Ruddlesden-Popper Ba2ZrO4 (space group I4/mmm) was studied in DFT (r2SCAN) (remark: without LO-TO splitting), where its top zone-centre optical mode equals 533 cm^-1.
V2ZrSe4 (space group Cm) was studied in DFT (r2SCAN) (remark: without LO-TO splitting), where its top zone-centre optical mode equals 272 cm^-1.
Within r²SCAN+rVV10, Ag2BaSe2 (space group Pnma) (remark: without LO-TO splitting) is found to have a top zone-centre optical mode of 191 cm^-1.
Within DFT (r2SCAN), Heusler SnTiPd2 (remark: has imaginary modes; without LO-TO splitting) is found to have a top zone-centre optical mode of 180 cm^-1.
Within r²SCAN+U, Mg3Mn4O7 (space group Immm) (remark: without LO-TO splitting) is found to have a top zone-centre optical mode of 594 cm^-1.
PbK4F6 (space group R-3c) was studied in DFT (r2SCAN) (remark: has imaginary modes; without LO-TO splitting), where its top zone-centre optical mode equals 365 cm^-1.
Within DFT (r2SCAN), CrY4OS6 (space group Pmn21) (remark: has imaginary modes; without LO-TO splitting) is found to have a top zone-centre optical mode of 460 cm^-1.
Within DFT (r2SCAN), TiCuLa2S5 (space group Cmc21) (remark: without LO-TO splitting) is found to have a top zone-centre optical mode of 346 cm^-1.
NaBPh4 (C24H20BNa) (space group I-42m) was studied in r²SCAN+rVV10 (remark: has imaginary modes; without LO-TO splitting), where its top zone-centre optical mode equals 3195 cm^-1.
aluminum thiophosphate (AlPS4) (space group I222) was studied in r²SCAN+rVV10 (remark: without LO-TO splitting), where its top zone-centre optical mode equals 590 cm^-1.
Pb6MoO12B2 (space group Cmcm) was studied in r²SCAN+rVV10 (remark: without LO-TO splitting), where its top zone-centre optical mode equals 1309 cm^-1.
Within DFT (r2SCAN), rubidium hydroxide (RbOH) (space group Cmc21) (remark: without LO-TO splitting) is found to have a top zone-centre optical mode of 3602 cm^-1.